gas-phase dissociation FeCp(OH) → FeCp + OH by r2SCAN-D4//ωB97X-D3(BJ) (remark: not checked against measurements; a ground state's spin is unsure) -> dissociation energy at 0 K 4.45 eV
amorphous Al2O3 with 7.2 OH per nm², reaction Mo(CO)6 → Mo(CO)5* + CO at a full inhibitor layer of trichloro(propyl)silane (bound by Si(nPr)Cl3 + H* → SiC3H7Cl2* + HCl; 2.7 per nm²), 1.11 nm² cell, gas at 10 Pa by transition-state theory on rev-vdW-DF2//r2SCAN+rVV10 (remark: not checked against measurements; a higher saddle may lie on the way; one patch of a glass that a learned potential made; the slab has a lower form; with estimated vibrations) -> log10 of the site-normalised net rate (s⁻¹) at 150 °C, parallel reactions not considered -36.6, log10 of the site-normalised net rate (s⁻¹) at 250 °C, parallel reactions not considered -29.6, log10 of the site-normalised net rate (s⁻¹) at 350 °C, parallel reactions not considered -24.9
gaseous Rh(PF3)⁺, triplet, cation of: (trifluorophosphine)rhodium by B2GP-PLYP-D3(BJ)//ωB97X-D3(BJ) (remark: the singlet is spin-contaminated, so the true gap is probably about twice this) -> E(singlet) − E(triplet) 0.29 eV
amorphous InGaZnO4 with OH (rearranged, 1.7 HF adsorbed per nm²), removal of one surface atom as H2O(g), 1.16 nm² cell by HSE06//r2SCAN+rVV10 (remark: not checked against measurements; a rebuilt layer, which a real surface needn't reach; an upper bound; one patch of a glass that a learned potential made) -> E_removal (easiest site found, any ligands from the surface) 2.02 eV
stack of two identically oriented ZrSe2 monolayers in the AbC BcA arrangement, sites lettered from the bottom, anions in capitals by HSE06 on r2SCAN+rVV10 geometries (remark: not checked against measurements) -> valence band edge E_v at the zone centre relative to the vacuum above the top surface -6.155 eV, VBM weight on layer 1 from the bottom 50 %, VBM weight on layer 2 from the bottom 50 %, energy of the conduction band bottom at M with the top-side vacuum level set to zero -5.103 eV, layer-projected weight of the conduction band minimum (CBM) on layer 1 from the bottom 50 %, layer-projected weight of the conduction band minimum (CBM) on layer 2 from the bottom 50 %
c-Si, Al–Cr complex (Al_Si–Cr_i), charge +1, spin 2, about Cs symmetry, nucleus: Si with 4 Si at 2.33 to 2.41 Å and 1 Cr at 2.55 Å, 2.55 Å from the atom with the most spin by DD-PBE0 on HSE06 geometries -> spin density integrated over the atom's Voronoi cell 0.064 electrons
β-Si3N4(0001) with NH2 and NH coverages of 6.0 and 6.0 nm⁻², band of the wag of NH2 bonded to Hf and Si (the lower in wavenumber of 2 such; one mode per cell) at the reacting site after the step N-HfCl3* + NH3 → N-HfCl2(NH2)* + HCl (earlier: HfCl4 binds at N-H and loses Cl as HCl), 1.5 nm² cell by rev-vdW-DF2 (remark: not checked against measurements; the product may have lower forms) -> IR intensity per cell with the field normal to the surface 47 km/mol
isolated In atom dissolved in a-SiOC (9% C, no H), charge +1, mean over cells by r²SCAN (remark: the glass is a bond-switching model) -> Bader atomic charge of In at the TS of the hop 0.91 e, total magnetization at the diffusion saddle point 0 μB, nearest-neighbor distance of In at the transition state of migration 2.47 angstrom, strain energy of the glass at the transition state of migration 0.67 eV
2H-MoTe2 (P63/mmc, hexagonal), C interstitial defect (C_i) by HSE (remark: a lower state may be missing; this method missed its lab check) -> lowest stable defect charge state 0.00 e
NMe3 adsorbed on bare CoSi2(111), ending in a Si-Co-Si trilayer, coverage 0.91 per nm², intact by r2SCAN+rVV10 (remark: not checked against measurements) -> ΔE_ads (negative means binding) -1.45 eV
1T-HfS2, substitutional Nb on the Hf site (Nb_Hf), with the pure elements as reservoirs by rev-vdW-DF2 with HSE06 band edges (remark: not checked against measurements) -> formation energy ΔE_f with the Fermi level at the center of the bandgap 1.97 eV, most stable charge state with the Fermi level at midgap 1 e
adsorbate-free Rh(111), Cl atom (bonded to Si, and to Rh of the surface) of intact adsorbed SiMe3Cl, coverage 1.01 per nm² by PBEsol ΔSCF on r2SCAN+rVV10 geometries (remark: its lab check passed, but had no case like this; at best metastable, as a reacted form is lower) -> E_B(Cl 2p3/2) (E_F = 0, calibrated to one experimental line) 199.48 eV
Σ43 (335)[1-10] symmetric tilt grain boundary in rock-salt TaC by r²SCAN (remark: not checked against measurements) -> specific grain boundary energy 2.182 J/m^2, ΔV/A 0.21 angstrom
solid Sn3(Me)6S3, molecular crystal, space group P43212, 4 formula units per primitive cell by rev-vdW-DF2 -> crystal density 2.380 g/cm³, lattice constant a 9.488 Å, lattice constant c 16.818 Å
Cu_5 cluster on the clean m-HfO2(-111) surface, lowest form found, unreacted with the surface by rev-vdW-DF2 (remark: the same calculation in r2SCAN+rVV10 missed its lab check) -> −E_form per atom of the adsorbed cluster, relative to isolated adatoms (positive = stable) 1.11 eV, ΔE for detaching one adatom to infinite separation on the surface 1.30 eV, E/atom above the bulk metal 1.22 eV, per-atom atomization energy of the supported cluster, to free atoms and the bare surface 2.38 eV, splitting energy into 3-atom + 2-atom adsorbed clusters 1.20 eV
amorphous Si2N2O, reaction Si-O + HF → Si-F + H-O of one molecule with one Si-O bond, at one 1.68 Å bond picked for a low product, with the attacked Si bonded to 3 O and 1 N, and the leaving O to 2 Si at an angle of 89° to the bond by r2SCAN on r2SCAN+rVV10 geometries (remark: the same calculation in r2SCAN+rVV10 missed its lab check on reaction energies; a learned potential made the glass; other bonds change too; the molecule splits at another bond first) -> reaction energy ΔE referenced to the isolated molecule and the bare glass, negative if favorable -1.19 eV